Formula; Space group; Case; Theory; Calculated band-gap energy [eV]
Hg3CdTe4(11-20); R3m, rhombohedral; film 11.5 angstroms in thickness; HISS; 1.4
InIrO4; P21/c, monoclinic; -; TASK; 0.0
PdGeSe3; C2/m, monoclinic; -; r²SCANh; 1.5
InSb3S2Te4; P1, triclinic; -; HISS; 0.7
NbHf4C2N3(110); I4mm, tetragonal; film 6.8 angstroms in thickness; HSE06; 0.0
InHfSc2(110); P4/mmm, tetragonal; film 4.6 angstroms in thickness; PBEsol; 0.0
Zr3HfSe8; R-3m, rhombohedral; -; HISS+SOC; 1.0
InGaMn; Amm2, orthorhombic; -; r²SCAN; 0.0